First-principles data

cubic C8 Si7 Sn1 in No. 216, As-for-C substitution (AsC) (next to 4 Si), 12.5% As doping by LDA -> computed gap between filled and empty levels 0.000 eV
monoclinic As7 Ga3 In4 in No. 8, neutral vacancy on the In sublattice (VIn) (site 3 of 4), 42-atom simulation cell by HSEsol (remark: doubtful: the moment doesn't fit the electron count, so bands are partly filled on this k-mesh) -> computed gap between filled and empty levels 0.000 eV, net spin moment of the cell 1.415 μB, largest spin moment on one atom 0.139 μB